- SnGeSb2Te5 [Cm], (010) surface, 12.4 Å film: r2SCAN average nearest-neighbor distance 2.812 Å, vertical distance between the film's topmost and bottommost nuclei 9.853 Å, min. internuclear distance 2.722 Å